Calculated properties

formula	space group	case	method	remark	result	lab value
Mn$_6$Ge$_2$P(10$\bar{1}$0) surface	P$\bar{6}$2m	21.9 Å film	DFT (LDA)	doubtful: the result may owe much to the strain of another method's geometry	mean density of states in a window of roughly ±0.2 eV centred on E$_F$ 0.886 states/eV per atom; spin polarization near E$_F$ -33.74 %; largest local magnetic moment (spin contribution) 3.500 Bohr magnetons	-
Pt$_6$In$_8$Si	R$\bar{3}$	-	DFT (LDA)	-	mean density of states in a window of roughly ±0.4 eV centred on E$_F$ 0.268 states/eV per atom	-
orthorhombic perovskite ScAlO$_3$	-	silver incorporated on the aluminum sublattice ($\mathrm{Ag_{Al}}$), 1 in 8	DSH	doubtful	calculated largest spacing between adjacent energy levels near the Fermi level 3.917 eV	-
SiO2	P21/c	(001) surface, 12.3 Å film	AM05	-	ionization energy 8.2 eV	SiO2 (amorphous): ionisation energy = 9.4 eV
LaY$_2$RhPd$_2$Sn$_3$	Amm2	-	DFT (PBEsol)	-	atomic volume 22 Å³ per atom	-
NiPS	Pca21	-	MACE-MPA-0 (machine-learned potential)	-	bulk modulus B 112 GPa	-
Sr2LaIr6Si6	Fmmm	-	PET-OMAD-S (machine-learned potential)	-	transverse wave speed c$_T$ in a polycrystalline solid 2.981 km/s; θ$_D$ from elastic constants 378.8 K	-
Sb$_4$STe$_5$	C2/m	freestanding sheet, 1 layer	rVV10	-	ionization energy 5.1 eV	-
Mn4Fe2Pd2Co3Ni	I4mm	-	DFT (r2SCAN)	-	mass per unit volume 8.386 g/cm³; average nearest-neighbor distance ⟨d$_{NN}$⟩ 2.507 Å; cell parameter a 4.147 Å; c 17.96 Å; average bond length from Ni to its 12 closest atoms 2.655 Å; average bond length from Co to its 12 closest atoms 2.648 Å	-
scheelite-type ScVO4	I41/a	(001) surface, 7.9 Å film	hybrid DFT (HSE06)	-	average nearest-neighbor distance ⟨d$_{NN}$⟩ 1.773 Å; z$_{max}$ − z$_{min}$ of the slab's atomic positions 7.105 Å; smallest interatomic separation 1.677 Å	-
La$_3$Fe$_2$B$_2$N$_3$(100) surface	I4/mmm	3.6 Å film	PBEsol+DMFT	-	largest screened d-shell local moment in the paramagnetic phase 3.358 Bohr magnetons; instantaneous d-shell moment (maximum over sites) 3.522 Bohr magnetons	-
Ru2Rh3Pt4	C2/m	-	optB88-vdW	doubtful: it includes the strain energy of another functional's geometry	formation enthalpy 0.0 eV/atom	-